formula; space group; case; functional; remark; result
monoclinic HfO₂; -; F-F pair (F_O–F_O), charge -1, spin 1/2, on the O site with 3 Hf at a mean 2.08 Å and the O site with 3 Hf at a mean 2.08 Å, about C1 symmetry, nucleus: F with 3 Hf at 2.23 to 2.33 Å, 1 F at 2.28 Å and 2 O at 2.53 to 2.54 Å, part of the defect, 2.23 Å from the atom with the most spin; PBEsol on HSE06 geometries; -; integrated spin magnetization in the atom's Voronoi volume 0.018 electrons
alpha-quartz SiO₂; -; N interstitial defect, charge 0, spin 1/2, about C1 symmetry, nucleus: Si with 4 O at 1.61 Å, 3.73 Å from the atom with the most spin; PBEsol on HSE06 geometries; -; integrated spin magnetization in the atom's Voronoi volume 0.001 electrons
4H-SiC; -; Fe interstitial defect, 4H polytype, charge +1, spin 3/2, about C3v symmetry, nucleus: Fe with 6 C at 2.08 to 2.37 Å and 6 Si at 2.15 to 2.48 Å, part of the defect and with the most spin; r²SCAN on HSE06 geometries; -; integrated spin magnetization in the atom's Voronoi volume 2.482 electrons
Si; -; B–vacancy pair (B_Si–V_Si), charge 0, spin 1/2, about Cs symmetry, nucleus: Si with 3 Si at 2.34 Å, with the most spin; HSE; -; "integrated spin magnetization in the atom's Voronoi volume 0.538 electrons; N_s↑ − N_s↓ in the atom's PAW sphere 0.035 electrons; p-projected spin magnetization within the atom's PAW sphere 0.177 electrons; integrated d spin density inside the atomic PAW sphere -0.002 electrons"
β-Si3N4; P63/m; B on Si's site next to P on Si's site, charge -1, spin 1/2, about C1 symmetry, nucleus: Si with 4 N at 1.72 to 1.74 Å, 3.15 Å from the atom with the most spin; r²SCAN on HSE06 geometries; this charge is never the stable one; integrated spin magnetization in the atom's Voronoi volume 0.028 electrons
tetragonal rutile SnO₂; -; Fe on the Sn site, charge 0, spin 2, about D2h symmetry, nucleus: Sn with 6 O at 2.04 to 2.08 Å, 3.7 Å from the atom with the most spin, mean of 4 alike; PBEsol on HSE06 geometries; -; integrated spin magnetization in the atom's Voronoi volume 0.005 electrons
GaAs; -; Ga-on-As antisite, charge +1, spin 3/2, about Td symmetry, nucleus: Ga with 4 As at 2.45 to 2.46 Å, 4.72 Å from the atom with the most spin, mean of 12 alike; DD-PBE0 on HSE06 geometries; the ground state is unsure; integrated spin magnetization in the atom's Voronoi volume -0.001 electrons
HfSiO4; I41/amd; N on O's site, charge +2, spin 1/2, about C1 symmetry, nucleus: Si with 3 O at 1.59 to 1.60 Å and 1 N at 1.84 Å, 1.84 Å from the atom with the most spin; r²SCAN on HSE06 geometries; a lower, rearranged state exists; integrated spin magnetization in the atom's Voronoi volume -0.003 electrons
zinc-blende Si₀.₅Ge₀.₅; -; P-vacancy pair (P_Ge–V_Si), an ordered alloy, charge -2, spin 1/2, about Cs symmetry, nucleus: Si with 4 Ge at 2.41 to 2.47 Å, 2.47 Å from the atom with the most spin, mean of 2 alike; PBEsol on HSE06 geometries; -; integrated spin magnetization in the atom's Voronoi volume 0.059 electrons
monoclinic ordered Hf₀.₅Zr₀.₅O₂; Pc, no. 7; Si on the Hf site, polar orthorhombic phase, Hf and Zr in alternate (001) planes, charge -1, spin 1/2, about C1 symmetry, nucleus: Hf with 7 O at 2.11 to 2.26 Å, 3.28 Å from the atom with the most spin; r²SCAN on HSE06 geometries; -; integrated spin magnetization in the atom's Voronoi volume 0.008 electrons
orthorhombic Si₂N₂O; Cmc2₁, no. 36; vacancy-H pair (V_N–Hᵢ), charge +1, spin 1/2, about C1 symmetry, nucleus: Si with 1 O at 1.66 Å and 3 N at 1.71 to 1.72 Å, 3.1 Å from the atom with the most spin; DD-PBE0 on HSE06 geometries; this charge is never the stable one; integrated spin magnetization in the atom's Voronoi volume 0.005 electrons
zinc-blende InP; F-43m; vacancy of In next to a vacancy of P, charge +1, spin 1/2, about Cs symmetry, nucleus: P with 4 In at 2.56 Å, 4.09 Å from the atom with the most spin, mean of 2 alike; r²SCAN on HSE06 geometries; -; integrated spin magnetization in the atom's Voronoi volume 0.046 electrons